Calculated properties

We ran GW (G0W0@PBE) on brucite MgH2O2 in P-3m1 (at 1.5 GPa) and found that its calculated band gap is 7.76 eV.
We ran GGA-PBE on rock-salt rubidium fluoride (under 3 GPa) and found that its bulk modulus is 39 GPa. In the lab, RbF (NaCl structure, Fm-3m) at ambient pressure shows a bulk modulus of 26.2 GPa (298 K, adiabatic).
When Ga2AlNAs2 in I-4m2, #119 is calculated with PET-OMat-S (machine-learned potential), the shear modulus (Hill average) is 46.26 GPa, the Young's modulus (Hill average) is 116.8 GPa, the elastic constant C11 is 158.4 GPa, the elastic constant C12 is 32.37 GPa, the elastic constant C13 is 58.56 GPa and the elastic constant C33 is 120.7 GPa.
We ran GGA-PBEsol on hexagonal La2O3 in P-3m1 (-1.2% uniaxial strain along [0001]) and found that its mean electron mass is 1.22 m_e.
When RuPtAgGa in F-43m, #216 (constrained to the RuPtAgAl lattice) is calculated with PET-OMAD-S (machine-learned potential) (remark: without LO-TO splitting), the top optical phonon is 220 cm-1.
When B3As2Bi in P3m1 is calculated with r²SCAN, the volume is 16.0 Å³/atom.
When hcp zinc metal is calculated with WC, the density of states within about 0.2 eV of the Fermi level is 0.181 states/eV per atom, the mean Fermi velocity is 14.61 10⁵ m/s, the Drude plasma energy (mean over directions) is 9.231 eV, the Drude plasma energy (in the basal plane) is 8.558 eV, the Drude plasma energy (along c) is 10.45 eV and the resistivity times mean free path, ρλ (mean over directions) is 9.190 10⁻¹⁶ Ω m². When it is measured, the plasma energy is 10 eV and the plasma energy is 10.01 eV.
When CoTiAl3 in P3m1 is calculated with PET-OMat-S (machine-learned potential), the lowest optical phonon at the zone centre (negative if imaginary) is 153.7 cm⁻¹.